Simulation summary

compound	symmetry	case	method	remark	result
SbNbSe4	P2/m, monoclinic	-	PBE+D3(BJ)	-	N(E) within ~0.2 eV of E_F 0.208 states/eV per atom; Voigt–Reuss–Hill shear modulus 27.01 GPa; VRH-averaged elastic modulus E 65.85 GPa
ordered Ga0.5Al0.5Sb	R3m, rhombohedral	zinc replacing gallium, 25% Zn substitution	DFT-PBE	-	computed energy gap between occupied and unoccupied states 0.000 eV
Co2BeO3	Imm2, orthorhombic	neutral beryllium monovacancy, periodic cell with 30 atoms	DFT-PBEsol	-	net magnetic moment of the simulation cell (spin only) 0.000 μB; maximum site-projected spin moment 2.194 μB
CuCoSi2	Pmn21, orthorhombic	(010) facet, film 5.2 angstroms in thickness	DFT-PBE	doubtful: it includes the strain energy of another functional's geometry	surface formation energy 1.85 J/m^2